DFT results

Calculations on hexagonal TaB<sub>2</sub> with r²SCAN yield a density of states within about 0.4 eV of the Fermi level of 0.326 states/eV per atom.

With GGA-PBEsol, we obtain for Mg4Zn3NiO8 (P3m1) a density of states within about 0.4 eV of the Fermi level of 0.218 states/eV per atom, a spin polarisation near the Fermi level of -98.93 % and a largest spin moment on one atom of 1.488 μB.

Calculations on Ir<sub>4</sub>PtCu (Amm2, No. 38) with r2SCAN+SOC yield a density of states within about 0.4 eV of the Fermi level of 1.134 states/eV per atom.

Calculations on a neutral Ti-on-Zr antisite (site 2 of 2) in Zr3Ti2N5 (I4/mmm) (50-atom cell) with GGA-PBEsol yield a density of states within about 0.4 eV of the Fermi level of 0.406 states/eV per atom.